Computed values

We ran PBEsol on theta-Al2O3 (001) in C2/m, No. 12 (5.5 Å slab) and found that its electron affinity is 3.56 eV. As measured, Al2O3 (phase not stated) has an electron affinity of 1.92 eV.
We ran vdW-DF-cx on Sc substituting for Hf in C15 HfZn2 in Fd-3m (1 in 8) (remark: doubtful: it includes the strain energy of another functional's geometry) and found that its substitution energy E_sub is -0.24 eV.
We ran HSE06@PBE on PbCd2S3 (100) in Imm2, No. 44 (4.2 Å slab) and found that its calculated smallest direct gap is 3.400 eV.
When a Ta dopant on a W site in WB4 in Immm, No. 71 (+1.5% (001) epitaxial strain, dopant fraction 1/6) is calculated with r2SCAN, the substitution energy E_sub is 0.02 eV.
We ran LAK on a film with its surfaces parallel to the (100) planes of ZrO2 (approx. thickness 9 Å, Hf instead of the outermost Zr) and found that its ionization potential is 5.52 eV.
We ran PBEsol on Nb2CO in R-3m, No. 166 and found that its mean density of states in a window of roughly ±0.4 eV centred on EF is 0.349 states/eV per atom.
When a neutral Cr-on-W antisite defect (next to 1 C and 4 N) in W2Cr2CN in P4mm, No. 99 (24-atom host supercell) is calculated with PBE, the mean density of states in a window of roughly ±0.4 eV centred on EF is 0.507 states/eV per atom, the DOS spin polarization near EF is 5.67 %, the total spin moment ms of the cell is 1.475 Bohr magnetons and the largest local magnetic moment (spin contribution) is 2.067 Bohr magnetons.
We ran PBE on C54-TiSi2 (100) (7.1 Å slab) (remark: doubtful: it includes the strain energy of another functional's geometry) and found that its specific surface energy is 2.10 J m-2.
We ran WC on LuSc5Ta2O14 in C2, No. 5 (remark: doubtful: it includes the strain energy of another functional's geometry) and found that its formation energy referenced to the C2221 phases of Lu3TaO7 and Sc3TaO7 is -15.90 meV/atom.
We ran PBEsol on Co2SbAsS2 in P2_1, No. 4 and found that its crystal density is 7.031 g cm⁻³, its mean nearest-neighbor separation is 2.299 Å, its lattice parameter a is 5.631 Å, its b-axis lattice constant is 5.635 Å, its length of lattice vector c is 5.639 Å and its ∠(a, c) of the conventional cell is 91.00 degrees.
We ran PET-OMat-S (machine-learned potential) on the (010) surface of SrGa2In2 in Imm2 (9.8 Å film) and found that its specific surface energy is 0.45 J m-2.
When Hf4CN3 in Pm-3m, No. 221 is calculated with PBE (remark: doubtful), the mean density of states in a window of roughly ±0.4 eV centred on EF is 0.254 states/eV per atom.
When a neutral O vacancy (4-fold site) in InAlO3 in P6_3/mmc, No. 194 (30-atom simulation cell, with respect to the elemental phases) is calculated with SevenNet-l3i5 (machine-learned potential), the ΔEf is 4.57 eV.
We ran PBE on VMoN2 (10-10) in P6_3/mmc, No. 194 (12.1 Å slab) and found that its mean density of states in a window of roughly ±0.2 eV centred on EF is 0.485 states/eV per atom.
We ran PBE+D3 on ordered Sn0.5Si0.5O2 (001) in P-42_1m, No. 113 (11.9 Å slab) and found that its E_vac − EF is 5.07 eV.
We ran PBE on a neutral Ni-on-Si antisite (10-fold site) in TiNiSi4 in R-3m (24-atom cell) and found that its mean density of states in a window of roughly ±0.4 eV centred on EF is 0.382 states/eV per atom.